DFT results

## reaction cyclo[CCCHCHCH]* → CCHCHCHC* on Mo(110) precovered with 10.7 O per nm², 1.12 nm² surface supercell
optB88-vdW//rev-vdW-DF2 results
remark: the same calculation in rev-vdW-DF2 missed its lab check on clean surfaces' barriers; the layer rearranges into a higher form than its reference, and a lower one may exist; the layer has a lower arrangement that the search missed
reverse activation barrier from the adsorbed product: 0.96 eV